Q: What does BLYP give for neutral V_As in AuGeAs2 [No. 122] (32-atom host supercell)?
A: The average DOS within approximately ±0.4 eV of the Fermi level is 0.430 states/eV per atom.

Q: What does DFT (r2SCAN) give for a (100)-oriented intermetallic RuIr4 surface [No. 87] (slab thickness = 9.0 Å)?
A: The surface formation energy is 3.54 J/m².